Calculated properties

crystal, space group, case, functional, remark, result
CdSe, -, "(110) film, about 9 Å thick, with Te for the outermost Se", HSE06@PBE, -, calculated band gap 1.86 eV
KNaTaNbO6, F-43m, -, DFT (PBEsol), doubtful, mean electron effective mass 0.39 m_e